First-principles data

single H trapped at an O vacancy in amorphous Sn–Zn–O with an Sn:Zn cation ratio of 1:1, site mean
functional: DD-PBE0
remark: a learned potential made the glass; not checked against measurements
reaction energy per H of filling the vacancy from H2 gas (negative if favourable) (charge 0 when empty and +1 when filled, Fermi level at the conduction band minimum): 0.23 eV
reaction energy per H of filling the vacancy from H2 gas (negative if favourable) (charge +2 when empty and +1 when filled, Fermi level at the conduction band minimum): -0.81 eV